According to PBE+D3(BJ), cubic Cs4SnPb3Cl12 (Im-3m) (remark: doubtful: it includes the strain energy of another functional's geometry) has a formation enthalpy of -1.8 eV per atom.
According to DFT (LDA), monoclinic K4Na4Si3GeAs8 (C2) (remark: doubtful) has a CBM effective mass of 0.16 m₀.
According to DFT-r2SCAN, CaZn2AsSb (P3m1) has a D(E) averaged from about 0.2 eV below to about 0.2 eV above EF of 0.012 states/eV per atom.
According to DFT-PBE, tetragonal CoNiAl2 (P4/mmm) has a D(E) averaged from about 0.4 eV below to about 0.4 eV above EF of 0.515 states/eV per atom, an electron spin polarization in an energy window around EF of -0.06 % and a largest single-site spin moment (m_max) of 0.566 μ_B.